Calculated properties

| formula | symmetry | method | DOS near EF (about ±0.4 eV) [states/eV per atom] | largest single-site spin moment (m_max) [μ_B] |
|---|---|---|---|---|
| Co-Ni-Al compound CoNi2Al3 | P4/mmm, tetragonal | LDA | 0.489 | 0.000 |